At the r2SCAN on HSE06 geometries level, interstitial Ta in beta-Si3N4 (space group P63/m) (charge -2, spin 1/2, about C1 symmetry, nucleus: Ta with 5 N at 2.39 to 2.69 Å and 3 Si at 2.46 to 2.70 Å, part of the defect and with the most spin) (remark: transition-metal guests' couplings missed their lab check; a lower, rearranged state exists; the orbital term is left out, and may be large; the isotropic part lacks core polarization; in a test radical the isotropic part was over 25% off the all-electron value) shows an axial component b of the ¹⁸¹Ta hyperfine tensor (A∥ = A_iso + 2b) of -7.19 MHz.
At the PBEsol on HSE06 geometries level, interstitial Ta in monoclinic HfO2 (space group P21/c) (charge 0, spin 1/2, about C1 symmetry, nucleus: Ta with 6 O at 2.07 to 2.35 Å and 3 Hf at 2.60 to 2.83 Å, part of the defect and with the most spin) (remark: transition-metal guests' couplings missed their lab check; the orbital term is left out, and may be large; the isotropic part lacks core polarization) shows an axial component b of the ¹⁸¹Ta hyperfine tensor (A∥ = A_iso + 2b) of 100 MHz.